Formula; Symmetry; Case; Theory; Remark; Result; experimental value
C3Ge5; P3m1; -; PET-OMat-S (machine-learned potential); -; volume per atom 14.7 Å3/atom; -
GeMgTe3; Pm; (001)-plane biaxial strain: +1.2%; rev-vdW-DF2; -; "unit-cell edge length a 10.12 Å; b 4.379 Å; unit-cell parameter c 13.73 Å; ρ 5.235 g/cc; avg. NN distance rNN 2.829 Å; d_min(Te–first shell) 2.785 Å"; -
ordered LiBeAs0.5Sb0.5; P-6m2; -; SCAN; -; calculated band-gap energy 1.05 eV; -
BaAg3Ga4; P4/mmm; -; DFT (PBE); -; near-Fermi-level density of states (DOS, window half-width ≈ 0.2 eV) 0.485 states/eV per atom; -
NiPtRu2; Cmmm; -; r2SCAN meta-GGA; -; "near-Fermi-level density of states (DOS, window half-width ≈ 0.2 eV) 1.456 states/eV per atom; Fermi velocity averaged over the Fermi surface 3.666 10⁵ m/s"; -
KLaO6Zr2; I-42m; -; HSE06@PBE; -; calculated band-gap energy 5.64 eV; -
c-BN; -; +2% biaxial strain in (001), no Poisson relaxation; PBE0; -; calculated band-gap energy 6.21 eV; unstrained BN (zincblende, F-43m): band gap 6.4 eV (300 K, indirect)
BaHfO6PbZr; Pmmm; -2% axial strain in the [010] direction; r2SCAN meta-GGA; -; "maximum first-shell bond length around lead 2.970 Å; mean transverse strain ε_trans 0.565 %"; -
WMoSeTe2S; P3m1; +0.5% biaxial strain in the (0001) plane; DFT (PBEsol); -; reciprocal of the direction-averaged inverse hole effective mass 0.914 m0; -
Ge3SSe2; P-3m1; -; DFT (PBEsol); -; "elastic stiffness c44 72.22 GPa; Poisson's ratio νH in the Hill approximation 0.204; longitudinal wave velocity of the polycrystalline aggregate 4.990 km/s; transverse wave speed cT in a polycrystalline solid 3.043 km/s; Debye temperature (elastic) 364.7 K"; -
MgSnO2; P4mm; -; PBE+rVV10L; doubtful; average electron effective mass 0.53 m0; -
PtS4Sn; P2/m; -; SevenNet-l3i5+D3(BJ) (machine-learned potential); without LO-TO splitting; highest-frequency Γ mode without LO–TO splitting 316 cm-1; -